Calculated properties

MACE-MPA-0 (machine-learned potential) run on HfZr3C2N2 (Pmm2), 2/2 SL finished: shear modulus (Hill average) = 172.6 GPa, Young's modulus (Hill average) = 424.2 GPa, Poisson's ratio (Hill average) = 0.229, longitudinal speed of sound in a polycrystal = 7.668 km/s, transverse speed of sound in a polycrystal = 4.548 km/s, elastic Debye temperature = 645.5 K
PET-MAD-S 1.6 (machine-learned potential) run on Li2TaNbN2Cl2 (P-6m2), 1 + 1 superlattice finished: shear modulus (Hill average) = 39.75 GPa, Young's modulus (Hill average) = 102.3 GPa, elastic constant C11 = 237.3 GPa, elastic constant C12 = 110.7 GPa, elastic constant C13 = 12.71 GPa, elastic constant C33 = 94.17 GPa
MACE-MPA-0 (machine-learned potential) run on CoNiGeSi (P2_1/m), 1/1 SL finished: shear modulus (Hill average) = 71.72 GPa, Young's modulus (Hill average) = 186.4 GPa, highest zone-centre vibration of the computed cell = 358.5 cm⁻¹
WC run on AlGaP2 (P-4m2), 1/1 SL finished: shear modulus (Hill average) = 48.37 GPa, Young's modulus (Hill average) = 121.5 GPa, Poisson's ratio (Hill average) = 0.256, Vickers hardness (empirical estimate) = 7.304 GPa, longitudinal speed of sound in a polycrystal = 6.798 km/s, transverse speed of sound in a polycrystal = 3.893 km/s
PET-OMat-S (machine-learned potential) run on Pb2HfTiN4 (Pmc2_1), 2/2 SL finished: shear modulus (Hill average) = 33.21 GPa, Young's modulus (Hill average) = 87.01 GPa, Poisson's ratio (Hill average) = 0.310, longitudinal speed of sound in a polycrystal = 3.799 km/s, transverse speed of sound in a polycrystal = 1.993 km/s, elastic Debye temperature = 256.6 K
Stillinger-Weber (force field) run on Zn2Cd2S2TeSe (Fmm2), 1/1 SL finished: shear modulus (Hill average) = 32.96 GPa, Young's modulus (Hill average) = 84.73 GPa, highest zone-centre vibration of the computed cell = 420.3 cm⁻¹, Poisson's ratio (Hill average) = 0.285, longitudinal speed of sound in a polycrystal = 4.604 km/s, transverse speed of sound in a polycrystal = 2.523 km/s
MACE-MPA-0 (machine-learned potential) run on PdPtGe2 (Pmc2_1), 1/1 SL finished: shear modulus (Hill average) = 42.24 GPa, Young's modulus (Hill average) = 114.2 GPa, highest zone-centre vibration of the computed cell = 213.2 cm⁻¹
Stillinger-Weber (force field) run on Cd3ZnTeSSe2 (Pm), 1/1 SL finished: shear modulus (Hill average) = 30.91 GPa, Young's modulus (Hill average) = 78.56 GPa, highest zone-centre vibration of the computed cell = 406.9 cm⁻¹